Calculated properties

At the r2SCAN level, CsPO$_2$F$_2$ (cesium difluorophosphate) (Pnma) shows an electron effective mass m* of 0.53 mₑ.